Simulation summary

α-Al2O3 in R-3c, N on O's site next to Y on Al's site, in its lowest form at each charge
functional: HSE06
remark: the pair may not be bound; not checked against measurements
formation energy change ΔE_form at the VBM for defect charge -1 and a -1.5% hydrostatic change in cell volume: 403 meV
formation energy change ΔE_form at the VBM for defect charge -1 and a +1.5% hydrostatic change in cell volume: -396 meV
formation energy at -2% (001) biaxial strain relative to the unstrained crystal, charge state -1, Fermi level at the valence band maximum: 1006 meV
formation energy at +2% (001) biaxial strain relative to the unstrained crystal, charge state -1, Fermi level at the valence band maximum: -1163 meV
change in defect formation energy at -1% strain under uniaxial stress along [100] for charge state -1, most favorable orientation, Fermi level at the VBM: 160 meV
change in defect formation energy at +1% strain under uniaxial stress along [100] for charge state -1, most favorable orientation, Fermi level at the VBM: -217 meV

cubic Y2O3 in Ia-3, vacancy of O next to a vacancy of Y, charge 0, spin 1/2, on the Y site with 6 O at a mean 2.28 Å, about C1 symmetry, nucleus: O with 4 Y at 2.28 to 2.32 Å, 2.81 Å from the atom with the most spin
functional: HSE06
remark: this charge is never the stable one
¹⁷O Fermi contact term: -13.5 MHz
uniaxial hyperfine constant b of the oxygen-17 nucleus (A∥ = a + 2b): -10.5 MHz
electric quadrupole interaction constant eQV_zz/h of O-17: 0.94 MHz
electric field gradient asymmetry parameter: 0.74
Voronoi spin population of the atom: 0.059 electrons
s-projected spin magnetization within the atom's PAW sphere: 0.002 electrons

the aqueous cleavage of the Si-N bond of Si(OSi(OH)3)(OH)2-NHSiH3 (a cluster model of nitride with silica on it) by HO2⁻ (keeping its O-O bond), 3 further explicit waters, etchant at 1 mol/L, an alternative to the lowest path found, associative path
functional: ωB97M-V/SMD//B3LYP-D4
remark: this method missed its lab check; ωB97M-V's Si-N barriers are far below those from measured etch rates
Δ‡G at 25 °C (greatest increase from the reactants or any preceding local minimum): 50.6 kJ/mol

2H-MoSe2 (P63/mmc) doped on the Se site to F/(F + Se) = 6.25% (2.0×10²¹ cm⁻³), bulk vdW solid, neutral dopant array, undoped-host lattice parameters from r2SCAN+rVV10, site point group m, SOC off
functional: TASK on r²SCAN+rVV10 geometries
remark: not checked against measurements; another form is close in energy, and other methods may prefer it; other states lie between the host-like edges
calculated Eg(doped) − Eg(undoped), taken between host-like band edges: 0.075 eV

gas-phase silylation reaction Zr(N(CH3)2)4 + SiH4 → Zr(N(CH3)2)3(SiH3) + HN(CH3)2
functional: ωB97M-V//ωB97X-D3(BJ)
remark: not checked against measurements
298 K activation enthalpy for the singlet channel measured from the separated-reactant asymptote: 108.4 kJ/mol

amorphous InGaZnO_x (In/Ga/Zn molar ratio 2/3/1), Ga atom (bonded to 4 O; 3.65 Å from the defect) at interstitial H (charge -1; as H on metal; nearest metals In at 1.9 Å, In at 2.0 Å, Ga at 3.0 Å, Ga at 3.2 Å and In at 3.4 Å)
functional: LAK on r²SCAN geometries
remark: such values missed their lab check; a learned potential made the glass; the structure isn't a minimum in HSE06; usually not the lowest form at this charge
⁷¹Ga C_Q: 12.5 MHz

Nb diffusion in bulk Ir
functional: PBEsol
remark: the same calculation in r2SCAN missed its lab check
Nb–V pair migration energy (Ir sites): 2.93 eV

amorphous InGaZnO4 (a-InGaZnO4), Ga atom (bonded to 4 O; 3.42 Å from the defect) at an O vacancy with one H 2.7 Å away (charge -1; as H on metal; the missing O was bonded to 1 In and 3 Zn; the metals nearest to the vacant site are In at 1.4 Å, Zn at 2.2 Å, Zn at 2.4 Å, Zn at 3.0 Å and In at 3.2 Å)
functional: LAK on r²SCAN geometries
remark: such values missed their lab check; a learned potential made the glass; metals trap two of the electrons, and in HSE06 such forms are almost never as stable as charge +1; includes a lasting rearrangement of the glass
⁷¹Ga C_Q: 9.5 MHz

4H-SiC, complex of a Si vacancy and Ga on the Si site, hexagonal–hexagonal Si site pair, spin magnetic moment per defect of 2 μB at charge -1 and 3 μB at charge -2
functional: r2SCAN
remark: the same atoms are lower as another defect; the spin is unsure; may be a broken-symmetry spin state; the pair isn't bound at some charges; such energies were too low in their lab check
vertical emission energy for radiative electron capture at charge state -1: 1.04 eV
vertical optical ionization energy, electron to the conduction band, initial charge state -2: 1.46 eV
vertical optical emission energy, defect to valence band, charge -2 before capture: 1.15 eV
vertical absorption energy for exciting a valence band electron to the defect at charge -1: 1.57 eV

zincblende BN, complex of Mg on the B site and Be on the B site, charge -1, spin 1/2, about Cs symmetry, nucleus: B with 4 N at 1.49 to 1.58 Å, 1.49 Å from the atom with the most spin, mean of 2 alike
functional: HSE06
remark: in a test radical the isotropic part was over 25% off the all-electron value
smallest-magnitude principal value of the ¹¹B hyperfine tensor: -15.4 MHz
principal ¹¹B hyperfine coupling constant with the second-largest absolute value: -21.5 MHz
largest-magnitude principal value of A(¹¹B): -23.4 MHz
core-polarization contribution to the ¹¹B isotropic hyperfine coupling constant: 2.11 MHz

amorphous InGaZnO_x (In/Ga/Zn molar ratio 3/2/1), Ga atom (bonded to 4 O; 3.89 Å from the defect) at an O vacancy (charge 0; the missing O was bonded to 1 In, 1 Ga and 2 Zn; nearest metals In at 1.7 Å, Zn at 1.9 Å, Zn at 2.2 Å, Ga at 2.6 Å and In at 3.6 Å)
functional: LAK on r²SCAN geometries
remark: such values missed their lab check; a learned potential made the glass; includes a lasting rearrangement of the glass
⁷¹Ga C_Q: 13.2 MHz

a shorted capacitor of polar (Pca21) Hf0.5Zr0.5O2 (001) between Ta-ended TaN(111) electrodes, 8 cation planes thick, ordered alloy, rock-salt TaN strained to fit the film, abrupt single-domain model, polarization counted from cubic fluorite, with 1/2 O removed and 1/2 F added for each outermost cation at its top interface, polarized away from the top interface
functional: spin-polarized r²SCAN+rVV10 on geometries relaxed without spin
remark: the same calculation in HSE06 missed its lab check
n-type SBH (polarization away from the interface): 1.20 eV
electron SBH at the interface on the head side of the polarization vector: 1.76 eV
depth of the valence-band maximum below the electrode Fermi level (P away from the interface): 3.43 eV
Φp (P pointing toward the interface): 2.87 eV